Simulation summary

Within r2SCAN, titanium diboride (TiB₂) (P6/mmm) (AlB₂-type phase, stretched in the [101̄0] direction under uniaxial stress conditions) is found to have a minimum B–B distance at maximum stress among atoms that are neighbors in the unstrained crystal of 1.73 Å, a length of the longest original B–B bond at the stress maximum of 2.14 Å, a shortest Ti–B bond length at peak stress among bonds present in the unstrained crystal of 2.42 Å and a length of the longest original Ti–B bond at the stress maximum of 2.49 Å.